First-principles data

| Compound | Space group | Functional | Electron density-of-states effective mass [m₀] | N_C (300 K) [cm⁻³] | gap to the next-higher conduction band [eV] | m_h* [m₀] | Density of states effective mass of holes [m₀] | Valence-band effective DOS at 300 K [cm⁻³] |
|---|---|---|---|---|---|---|---|---|
| triclinic C12H8Cl2N2O4S | P-1, no. 2 | r2SCAN+rVV10 | 11 | 8.7e+20 | 0.02 | 19 | 12 | 1e+21 |